Simulation summary

aluminum niobium hafnium oxide glass (Nb/(Al+Nb+Hf) = 0.27, Hf/(Al+Nb+Hf) = 0.07) by r²SCAN+rVV10 (remark: a learned potential made the glass; this method failed its lab check; its conductivities tend to be low) -> harmonic (Allen-Feldman) thermal conductivity at 100 K 0.459 W/(m K), harmonic (Allen-Feldman) thermal conductivity at 150 K 0.703 W/(m K), harmonic (Allen-Feldman) thermal conductivity at 200 K 0.891 W/(m K), harmonic (Allen-Feldman) thermal conductivity at 250 K 1.03 W/(m K), harmonic (Allen-Feldman) thermal conductivity at 400 K 1.27 W/(m K), harmonic (Allen-Feldman) thermal conductivity at 500 K 1.35 W/(m K)
Te-Ge glass (48 at.% Ge, balance Te) by r²SCAN+rVV10 (remark: a learned potential made the glass; this method failed its lab check; its conductivities tend to be low) -> harmonic (Allen-Feldman) thermal conductivity at 100 K 0.163 W/(m K), harmonic (Allen-Feldman) thermal conductivity at 150 K 0.171 W/(m K), harmonic (Allen-Feldman) thermal conductivity at 200 K 0.174 W/(m K), harmonic (Allen-Feldman) thermal conductivity at 250 K 0.176 W/(m K), harmonic (Allen-Feldman) thermal conductivity at 400 K 0.177 W/(m K), harmonic (Allen-Feldman) thermal conductivity at 500 K 0.178 W/(m K)
aluminum silicon strontium oxide glass (Si/(Al+Si+Sr) = 0.28, Sr/(Al+Si+Sr) = 0.27) by r²SCAN+rVV10 (remark: a learned potential made the glass; this method failed its lab check; its conductivities tend to be low) -> harmonic (Allen-Feldman) thermal conductivity at 600 K 0.950 W/(m K)
silicon magnesium oxide glass (Si$_{0.92}$Mg$_{0.08}$O$_{1.92}$) by r²SCAN+rVV10 (remark: a learned potential made the glass; the cells have voids; this method failed its lab check; its conductivities tend to be low) -> harmonic (Allen-Feldman) thermal conductivity at 100 K 0.460 W/(m K), harmonic (Allen-Feldman) thermal conductivity at 150 K 0.645 W/(m K), harmonic (Allen-Feldman) thermal conductivity at 200 K 0.775 W/(m K), harmonic (Allen-Feldman) thermal conductivity at 250 K 0.869 W/(m K), harmonic (Allen-Feldman) thermal conductivity at 400 K 1.04 W/(m K), harmonic (Allen-Feldman) thermal conductivity at 500 K 1.10 W/(m K)
silicon yttrium aluminum oxide glass (Y/(Si+Y+Al) = 0.32, Al/(Si+Y+Al) = 0.18) by r²SCAN+rVV10 (remark: a learned potential made the glass; this method failed its lab check; its conductivities tend to be low) -> harmonic (Allen-Feldman) thermal conductivity at 100 K 0.408 W/(m K), harmonic (Allen-Feldman) thermal conductivity at 150 K 0.559 W/(m K), harmonic (Allen-Feldman) thermal conductivity at 200 K 0.663 W/(m K), harmonic (Allen-Feldman) thermal conductivity at 250 K 0.737 W/(m K), harmonic (Allen-Feldman) thermal conductivity at 400 K 0.865 W/(m K), harmonic (Allen-Feldman) thermal conductivity at 500 K 0.910 W/(m K)
IGTO glass (Sn:In:Ga = 38:35:27) by r²SCAN+rVV10 (remark: a learned potential made the glass; this method failed its lab check; its conductivities tend to be low) -> harmonic (Allen-Feldman) thermal conductivity at 100 K 0.441 W/(m K), harmonic (Allen-Feldman) thermal conductivity at 150 K 0.587 W/(m K), harmonic (Allen-Feldman) thermal conductivity at 200 K 0.691 W/(m K), harmonic (Allen-Feldman) thermal conductivity at 250 K 0.763 W/(m K), harmonic (Allen-Feldman) thermal conductivity at 400 K 0.877 W/(m K), harmonic (Allen-Feldman) thermal conductivity at 500 K 0.911 W/(m K)
lanthanum tantalum oxide glass (Ta/(La+Ta) = 0.4) by r²SCAN+rVV10 (remark: a learned potential made the glass; this method failed its lab check; its conductivities tend to be low) -> harmonic (Allen-Feldman) thermal conductivity at 600 K 0.766 W/(m K)
Te-Se-Si glass (46 at.% Se and 5 at.% Si, balance Te) by r²SCAN+rVV10 (remark: a learned potential made the glass; this method failed its lab check; its conductivities tend to be low) -> harmonic (Allen-Feldman) thermal conductivity at 100 K 0.125 W/(m K), harmonic (Allen-Feldman) thermal conductivity at 150 K 0.130 W/(m K), harmonic (Allen-Feldman) thermal conductivity at 200 K 0.131 W/(m K), harmonic (Allen-Feldman) thermal conductivity at 250 K 0.132 W/(m K), harmonic (Allen-Feldman) thermal conductivity at 400 K 0.133 W/(m K), harmonic (Allen-Feldman) thermal conductivity at 500 K 0.133 W/(m K)
zinc tin gallium indium oxide glass (Sn/(Zn+Sn+Ga+In) = 0.31, Ga/(Zn+Sn+Ga+In) = 0.22, In/(Zn+Sn+Ga+In) = 0.05) by r²SCAN+rVV10 (remark: a learned potential made the glass; this method failed its lab check; its conductivities tend to be low) -> harmonic (Allen-Feldman) thermal conductivity at 600 K 0.936 W/(m K)
IGTO glass (In:Ga:Sn = 78:17:5) by r²SCAN+rVV10 (remark: a learned potential made the glass; this method failed its lab check; its conductivities tend to be low) -> harmonic (Allen-Feldman) thermal conductivity at 100 K 0.449 W/(m K), harmonic (Allen-Feldman) thermal conductivity at 150 K 0.591 W/(m K), harmonic (Allen-Feldman) thermal conductivity at 200 K 0.689 W/(m K), harmonic (Allen-Feldman) thermal conductivity at 250 K 0.757 W/(m K), harmonic (Allen-Feldman) thermal conductivity at 400 K 0.858 W/(m K), harmonic (Allen-Feldman) thermal conductivity at 500 K 0.888 W/(m K)
amorphous C69H31 at 1.988 g/cm³ by r²SCAN+rVV10 (remark: a learned potential made the glass; this method failed its lab check; its conductivities tend to be low) -> harmonic (Allen-Feldman) thermal conductivity at 600 K 1.87 W/(m K)
SiN glass (atomic ratio Si:N = 64:36, ρ = 2.818 g/cm³) by r²SCAN+rVV10 (remark: a learned potential made the glass; this method failed its lab check; its conductivities tend to be low) -> harmonic (Allen-Feldman) thermal conductivity at 600 K 1.16 W/(m K)